formula  space group  functional  calculated density [g cm⁻³]  energy above the lowest-energy combination of other phases [meV/atom]  cohesive energy [eV atom⁻¹]  DOS at E_F [per eV per atom]
Cu₅GaO₄  P2₁/m  r2SCAN  6.71  67  4.21  0.05